Calculated properties

CaZn4Si3 (space group P4/mmm, tetragonal) was studied in DFT (LDA), where its density of states within about 0.4 eV of the Fermi energy equals 0.209 states/eV per atom, its G_Hill equals 28.89 GPa, its VRH Young's modulus equals 78.00 GPa, its elastic stiffness c11 equals 112.2 GPa, its elastic stiffness c12 equals 67.54 GPa and its elastic stiffness c13 equals 74.44 GPa.
a MgPd3Au3(10-11) slab (space group P6_3/m, hexagonal) (7.6 Å thick film) was studied in DFT-PBEsol, where its work function Φ equals 4.59 eV.
Tc2PdPtO8 (space group P-1, triclinic) was studied in DFT-PBEsol, where its calculated E_g equals 0.00 eV.
Within r²SCAN+D3(BJ)-ATM, a ScNb2Si2(100) slab (space group P4/mbm, tetragonal) (6.9 Å thick film) is found to have a specific surface energy of 2.89 J/m2.
Within PET-OMat-S (machine-learned potential), ordered Cs0.5Rb1.5CdPb (space group Pm, monoclinic) is found to have a bulk modulus B_0 of 9 GPa.
Ta2W3S9Se (space group R3m) was studied in r²SCAN+rVV10, where its density of states within about 0.4 eV of the Fermi energy equals 0.267 states/eV per atom.
A two-dimensional structure of ordered Sn0.75Ge0.25SSe (space group Pm, monoclinic) (number of layers: 2) was studied in optB88-vdW, where its ionization energy equals 6.26 eV.
Mn3Fe3Co (space group R3m, rhombohedral) was studied in vdW-DF (remark: not the ground state; doubtful: it includes the strain energy of another functional's geometry), where its formation energy equals 0.20 eV atom⁻¹.